Calculated properties

DFT (PBEsol) predicts that Fe$_4$NiInGa (Cm, monoclinic) has a density of states within about 0.4 eV of the Fermi level of 0.591 states/eV per atom, a spin polarisation near the Fermi level of -6.09 %, a largest spin moment on one atom of 2.328 μB and an energy of mixing from Fe4NiGa2 and Fe4NiIn2 in the R-3m structure of 18.00 meV/atom.
r2SCAN+SOC predicts that Ca$_2$AuGe$_2$ (C2/m, monoclinic) has a density of states within about 0.2 eV of the Fermi level of 0.283 states/eV per atom.
BEEF-vdW predicts that MoRh$_2$Cu (I4/mmm, tetragonal) (remark: doubtful: it includes the strain energy of another functional's geometry) has a formation energy of -0.10 eV per atom.
HISS gives a (100) slab of Fe$_3$Pt (I4/mmm, tetragonal) (9.1 Å film) a calculated band gap of 0.00 eV.
vdW-DF2 predicts that a neutral Li vacancy in LiZr3 (I4/mmm) (32-atom cell) has a density of states within about 0.4 eV of the Fermi level of 1.126 states/eV per atom.
r2SCAN-L gives a neutral missing Ga atom (V$_\text{Ga}$) in Y$_2$ScGa$_2$ (P4/mbm, tetragonal) (30-atom cell, from the pure elements) (remark: doubtful: it includes the strain energy of another functional's geometry) a formation energy of 2.21 eV.
hybrid DFT (HSE06) predicts that a (001) slab of PdAu$_6$In$_2$ (C2/m, monoclinic) (8.0 Å film) has a density of states within about 0.2 eV of the Fermi level of 0.305 states/eV per atom.
DFT (r2SCAN) predicts that Lu substituting for Zr (Lu$_\text{Zr}$) in Cs$_2$Cu$_2$ZrTe$_4$ (C222, orthorhombic) (1 in 4) has a lattice constant a of 6.334 Å, a lattice constant b of 15.38 Å, a lattice constant c of 6.340 Å, a mean distance from the doped site to its 4 nearest neighbours of 2.820 Å and a change in volume per atom of 0.391 %.
DFT (r2SCAN) gives neutral antisite In on the Fe sublattice (In$_\text{Fe}$) in FeIn$_2$O$_4$ (I4$_1$/amd, tetragonal) (28-atom cell) a mean outward shift of the defect site's first shell of neighbours of 0.059 Å and a largest shift of a host atom of 0.059 Å.
r2SCAN+D3(BJ) gives a 2D form of GeSeTe (P3m1, trigonal) (2 layers) a mean distance to the nearest neighbour of 2.650 Å, a height between the outermost atoms of 9.864 Å and a mean spacing of the layers of 6.597 Å.
DFT (PBEsol) predicts that neutral antisite Zn on the Sc sublattice (Zn$_\text{Sc}$) in MgSc$_2$Zn (P4/mmm, tetragonal) (32-atom cell, from the pure elements) has a formation energy of 0.51 eV.
r2SCAN+SOC predicts that Cu substituting for Ru (next to 6 Ru and 8 V) in V2Ru3Zn (P4/mmm) (1 in 12) has a density of states within about 0.4 eV of the Fermi level of 0.487 states/eV per atom.
hybrid DFT (HSE06) gives Ge substituting for Nb in WC-type NbN (P-6m2) (1 in 18) a substitution energy of 5.38 eV.
DFT (r2SCAN) predicts that a (100) slab of SrSeO$_3$ (P2$_1$/m, monoclinic) (12.6 Å film) has an ionization potential of 5.37 eV.
DFT (PBEsol) gives TaPd$_3$ (Pmmn, orthorhombic) (remark: without LO-TO splitting) a highest zone-center phonon frequency of 228 cm⁻¹.
optB88-vdW predicts that Mg$_2$InN (R-3m, rhombohedral) (remark: doubtful) has a mean Fermi velocity of 5.426 10⁵ m/s.